DFT results

| formula | space group | method | V/N [Å^3/atom] |
|---|---|---|---|
| In2ScAlO6 | C2/m | r2SCAN meta-GGA | 11.0 |
| PdK2Br3Cl | Amm2, No. 38 | r2SCAN meta-GGA | 32.7 |